Computed values

rhombohedral PdNi2Sn4 (R-3m), pressure: 16 GPa by LDA -> density of states within about 0.2 eV of the Fermi energy 0.302 states/eV per atom
tetragonal Cu2PtNiAl2 (P4mm) by HSE06 -> density of states within about 0.2 eV of the Fermi energy 0.310 states/eV per atom
tetragonal NbCu2Ag (P4/mmm) by r2SCAN+SOC -> density of states within about 0.2 eV of the Fermi energy 0.594 states/eV per atom, average electron speed at the Fermi level 4.776 10⁵ m/s
tetragonal Fr2AuCl5 (P4/mmm), same cell size and shape as Fr2CuCl5 by PBEsol -> density of states within about 0.2 eV of the Fermi energy 0.462 states/eV per atom
orthorhombic W2AuPd3 (Pmm2), uniaxial ε_[001] = +2.4%, ε⊥ = 0 by LDA -> density of states within about 0.2 eV of the Fermi energy 0.561 states/eV per atom
cubic NbCo4Al (F-43m), +0.75% [001] uniaxial strain by SG4 -> density of states within about 0.2 eV of the Fermi energy 1.229 states/eV per atom, total energy per atom referenced to zero strain 0.421 meV/atom, σ (uniaxial, tension positive) 1.627 GPa
TaTiSi (I4/mmm) by HSE03 -> density of states within about 0.2 eV of the Fermi energy 0.454 states/eV per atom
tetragonal Mn2FeAl (P4/mmm) by r²SCAN (remark: doubtful: it relaxed to a cell whose proportions differ from the given one's by over 8%) -> density of states within about 0.2 eV of the Fermi energy 0.476 states/eV per atom, average electron speed at the Fermi level 3.120 10⁵ m/s, spin polarisation near the Fermi level -58.92 %, Voigt–Reuss–Hill shear modulus 73.57 GPa, VRH-averaged elastic modulus E 185.8 GPa, elastic stiffness constant C11 177.0 GPa
hexagonal Mo4GaC2As (P-6m2) by optB88-vdW -> density of states within about 0.2 eV of the Fermi energy 0.633 states/eV per atom
tetragonal SrAu2GaSn (I-4m2) by r2SCAN+SOC -> density of states within about 0.2 eV of the Fermi energy 0.402 states/eV per atom
tetragonal Co5SbTe2 (I4/mmm) by LDA -> density of states within about 0.2 eV of the Fermi energy 1.528 states/eV per atom
B2 HfRh by LDA+SOC -> density of states within about 0.2 eV of the Fermi energy 0.900 states/eV per atom, average electron speed at the Fermi level 5.522 10⁵ m/s